DFT results

## CaAuSi (Imm2)
r2SCAN results
net magnetization: 0.00 Bohr magnetons per atom

## GaHf11N12 (P3m1)
r2SCAN results
net magnetization: 0.00 Bohr magnetons per atom